Task: estimate the r2SCAN meta-GGA result for Ru(Co) in AlCo2Si2 (No. 164) (1 in 12).
Answer: energy of substitution 0.32 eV

Task: estimate the sX-LDA result for an isolated sheet of Pt2ZrS2Se4 (No. 8) (4 layers) (remark: doubtful).
Answer: IP 6.13 eV